the reaction TaCl5* → TaCl4* + Cl* on Al-terminated Al3Ta(110) precovered with 17.2 Al per nm², 1.4 nm² cell
functional: optB88-vdW//rev-vdW-DF2
remark: the same calculation in rev-vdW-DF2 missed its lab check on clean surfaces' barriers; no saddle was found on the path
energy of the proposed path's top relative to the gas-phase reactant: -0.95 eV
energy of the proposed path's top less that on the clean surface, both relative to the gas: 1.08 eV

the reaction WCl6* → WCl5* + Cl* on Si-terminated tetragonal WSi2(112) precovered with 7.2 H per nm², 1.24 nm² cell
functional: rev-vdW-DF2
remark: this method missed its lab check on clean surfaces' barriers; the layer rearranges into a higher form than its reference, and a lower one may exist; any barrier to entering the layer is left out; no saddle, and the path may rise further
energy of the proposed path's top relative to the gas-phase reactant: -1.71 eV

elementary step SiCl4* + * → SiCl3* + Cl* on Mo(111)
functional: RPBE//rev-vdW-DF2
remark: it probably has a faster way to split; no saddle, as the path falls straight to the products; a reactant or product has no intact minimum; further bonds break past the saddle
energy of the proposed path's top relative to the gas-phase reactant: 0.00 eV

*CoH(PF3)4 decomposition to *CoH(PF3)3 + *PF3 over the Si-terminated (111) facet of CoSi2 already covered by 6.1 Co adatoms per nm², 1.49 nm² cell
functional: RPBE//rev-vdW-DF2
remark: the program warned about an electronic state; no saddle, as the path falls straight to the products; further bonds break past the saddle
energy of the proposed path's top relative to the gas-phase reactant: 1.19 eV